Q: What does BLYP give for a hexagonal close-packed aluminum(10$\bar{1}$1) slab (thickness t = 6.5 Å)?
A: The DOS near E$_F$ (about ±0.2 eV) is 0.455 states/eV per atom.

Q: What does PBEsol give for a (001) film of CaZnSn (about 8 Å thick (on the ordered crystal's own axes), with La for the outermost Ca)?
A: The DOS near E$_F$ (about ±0.2 eV) is 0.310 states/eV per atom.

Q: What does r²SCAN give for a Hf$_2$GaN(11$\bar{2}$0) slab (R3m) (thickness t = 7.9 Å)?
A: The DOS near E$_F$ (about ±0.2 eV) is 0.560 states/eV per atom.

Task: estimate the rev-vdW-DF2 result for a Zr$_2$AsN(110) slab (P4/mmm) (thickness t = 5.0 Å).
Answer: DOS near E$_F$ (about ±0.2 eV) 0.513 states/eV per atom

Q: What does LDA give for a Cu$_2$P(111) slab (Fm$\bar{3}$m) (thickness t = 6.2 Å)?
A: The DOS near E$_F$ (about ±0.2 eV) is 0.827 states/eV per atom.

Q: What does vdW-DF2 give for a MgAg$_8$Sn$_2$(110) slab (C2/m) (thickness t = 11.8 Å)?
A: The DOS near E$_F$ (about ±0.2 eV) is 0.351 states/eV per atom.

Q: What does N12 give for the (11-20) surface of SrCuGe (P63/mmc) (8.3 Å film)?
A: The DOS near E$_F$ (about ±0.2 eV) is 0.888 states/eV per atom.

Task: estimate the optB88-vdW result for a Ba$_9$Ga$_4$(001) slab (I4/m) (thickness t = 8.4 Å).
Answer: DOS near E$_F$ (about ±0.2 eV) 1.029 states/eV per atom

Task: estimate the HSE06 result for a Ta$_4$Co$_5$(100) slab (I4/mmm) (thickness t = 4.0 Å).
Answer: DOS near E$_F$ (about ±0.2 eV) 0.378 states/eV per atom, spin polarization around the Fermi energy 11.59 % and largest on-site spin moment 1.867 Bohr magnetons

Q: What does HSE06 give for Zr$_3$Zn$_4$In$_2$ (C2/m)?
A: The DOS near E$_F$ (about ±0.2 eV) is 0.339 states/eV per atom.

Task: estimate the HSE06 result for the (11-20) surface of La3Bi2Te (P-3m1) (4.6 Å film).
Answer: DOS near E$_F$ (about ±0.2 eV) 0.439 states/eV per atom

Task: estimate the HSE06 result for MoCr (Cmmm).
Answer: DOS near E$_F$ (about ±0.2 eV) 0.451 states/eV per atom and mean Fermi speed 8.333 10⁵ m/s